DFT results

crystal	symmetry	functional	result
C8H16CuF6N4O4V	P2/c	r2SCAN+rVV10	net moment 0.00 μB/atom
Fe2Rh5Ir5	P-1	DFT (r2SCAN)	net moment 0.00 μB/atom
Cu3ZnW4O16	P1	DFT (r2SCAN)	shear modulus 55.9 GPa; Young's modulus 146 GPa; Poisson ratio 0.30; density 7.80 g/cm³; hydrostatic bulk modulus 96.8 GPa; universal anisotropy index 1.7
Ce1 Rh1 Si1	Pnma	DFT (r2SCAN)	volume 18.5 Å³/atom
Ag1 Cl5 In1	C2/c	r2SCAN+rVV10	hole density of states mass 10 m_e; effective density of valence states at 300 K 8.1e+20 per cm³; distance to the next valence band of its spin 0.47 eV
Al1 Cu1 Y1	Pnma	DFT (r2SCAN)	colour CIELAB (L*) 78; colour CIELAB (a*) 1; colour CIELAB (b*) 9; colour CIELAB (C*) 10
BaNi2InSn	P4/nmm	DFT (r2SCAN)	states at Fermi level with spin-orbit coupling 0.79 per eV per atom
Al4 Mn3 Rh1	P2/m	DFT (r2SCAN)	log moment slope with log volume 1.35; hydrostatic bulk modulus 106 GPa
Al2 Cu8 Ge1	C2/m	DFT (r2SCAN)	reflectance (450 nm) 58 %; reflectance (550 nm) 60 %; reflectance (633 nm) 69 %; reflectance (650 nm) 70 %
F10 Na1 Y3	Fm-3m	DFT (r2SCAN)	nearest neighbours (Y–F) 2.19 Å; nearest neighbours (Na–F) 2.71 Å
As4 Mg2 Ra3	C2/m	hybrid DFT (HSE06)	calculated band gap 0.20 eV
Ac1 Na3 Np2 Te6	C2/m	r2SCAN+rVV10	mean electron mass 0.45 m_e